Q: What does r2SCAN+U with independent particles and r2SCAN+U's gap, at long wavelengths give for NbMoO4 in P2_12_12_1, No. 19 (gap: own, wavelength: 589, thickness: 30)?
A: The long-wavelength refractive index (IPA) is 2.58 and the independent-particle birefringence Δn in the long-wavelength limit is 0.068.

Task: estimate the r2SCAN with independent particles and G0W0's gap, at long wavelengths result for Sn23O44 in P2/m, No. 10 (gap: G0W0, wavelength: 589, thickness: 500).
Answer: long-wavelength refractive index (IPA) 1.91 and independent-particle birefringence Δn in the long-wavelength limit 0.122

Task: estimate the r2SCAN with independent particles and G0W0's gap, at long wavelengths result for ZrMo6S8 in P1, No. 1 (gap: G0W0, wavelength: 589, thickness: 100).
Answer: long-wavelength refractive index (IPA) 4.23 and independent-particle birefringence Δn in the long-wavelength limit 0.282

Q: What does r2SCAN with independent particles and HSE06's gap, at long wavelengths give for TlI3 in P-3c1, No. 165 (gap: HSE06, wavelength: 589, thickness: 500)?
A: The long-wavelength refractive index (IPA) is 2.74 and the independent-particle birefringence Δn in the long-wavelength limit is 0.075.